Calculated properties

Formula & Symmetry & Method & Remark & Excess enthalpy over a mechanical mixture of P63mc InN and P63mc InP [meV per atom] \\
\hline
In2 N1 P1 & Pmc21, orthorhombic & SCAN & doubtful: it includes the strain energy of another functional's geometry & 104.5 \\